Calculated properties

A two-dimensional crystal of Sb2SeTe2 in R3m (3 layers thick) was studied in rev-vdW-DF2 (remark: doubtful), where its electron affinity (EA) equals 4.4 eV.
The (001) surface plane of hessite (disilver telluride) (3.8 Å thick film) was studied in DFT-HSE06, where its electron affinity (EA) equals 3.5 eV.
A neutral Se vacancy (3-fold site) in a sheet of Sb2Se2Te (under +1.5% of biaxial strain in its plane, 35-atom cell) was studied in HSE03 (remark: doubtful), where its electron affinity (EA) equals 4.3 eV.
Within DFT-PBEsol, the (11-20) surface of MgZnO2 in P3m1 (6.5 Å film) is found to have an electron affinity (EA) of 3.6 eV.
a SiGeO4(100) slab in P-421m (4.4 Å thick film) was studied in PBE+D3(BJ), where its electron affinity (EA) equals 4.1 eV.
A sheet of InGaS2 in P63mc (2 layers) was studied in HSE06@PBE (remark: doubtful), where its electron affinity (EA) equals 3.9 eV.
Within DFT-HSE06, a two-dimensional crystal of AsSbCl3I3 in P3 (2 layers thick) (remark: doubtful) is found to have an electron affinity (EA) of 4.0 eV.
Within HSE06@PBE, a KNaSe(100) slab in Pnma (8.1 Å thick film) is found to have an electron affinity (EA) of 1.6 eV.
The (010) surface of Na2LiN3O6 in Imm2 (10.3 Å film) was studied in r²SCAN+rVV10, where its electron affinity (EA) equals 2.7 eV.
Within DFT-r2SCAN, a Cs2SnBrCl5(100) slab in I4mm (7.4 Å thick film) is found to have an electron affinity (EA) of 4.3 eV.
Within PBE0@PBE, a clinopyroxene magnesium metagermanate(001) slab in C2/c (7.6 Å thick film) is found to have an electron affinity (EA) of 3.9 eV.
Within DFT-PBE, a Pt3NiS4(110) slab in Pmmm (12.0 Å thick film) is found to have an electron affinity (EA) of 5.2 eV.